DFT results

| crystal | space group | system | functional | remark | result |
|---|---|---|---|---|---|
| ZnCdMg$_2$Se$_4$ | P3m1 | - | PET-OMAD-S (machine-learned potential) | - | volume 26 Å³ per atom |
| CrTi$_4$C$_2$N$_3$ | R3m | point defect S$_\text{N}$ (site 1 of 3), 1 in 12 | HISS | - | largest spin moment on one atom 2.615 μB |
| GaAu$_2$Ti | P4/mmm | - | DFT-PBEsol | - | volume 17 Å³ per atom |
| Si5GeC2Sn2 | Cm | - | MACE-MPA-0 (machine-learned potential) | - | volume 19 Å³ per atom |
| RuCo4Ni | Amm2 | (010) surface, 7.5 Å film | DFT-HSE06 | doubtful | work function 4.2 eV |
| CaMgSn2P4O16 | C2/m | - | AK13 | - | mean electron effective mass 0.99 electron masses |
| Al$_2$Co$_3$Ti | P4/mmm | - | MACE-MPA-0 (machine-learned potential) | - | lowest optical phonon at the zone centre (negative if imaginary) 140.2 cm⁻¹ |
| wurtzite-derived ZnSiN$_2$ | - | point defect Ru$_\text{Zn}$, 25% Ru | DFT-r2SCAN | doubtful: differences from other cells or methods may come from unequal k-meshes, smearings or other settings | largest spin moment on one atom 1.288 μB |